DFT results

Compound & Symmetry & System & Method & Result \\
\hline
Ag3P4S12Tl5 & C2/c, #15 & - & r2SCAN+rVV10 & density 5.37 g/cm^3; E_compound − E_competing phases -1 meV atom⁻¹; cohesive energy 3.44 eV atom⁻¹ \\
Hf3MnN & Cmcm, #63 & double counting: fixed, kelvin: 600 & r2SCAN+DMFT at 600 K with a fixed double counting, paramagnetic & gap in the paramagnetic DMFT spectral function 0.0 eV; largest instantaneous local magnetic moment along one axis from DMFT 2.23 Bohr magnetons \\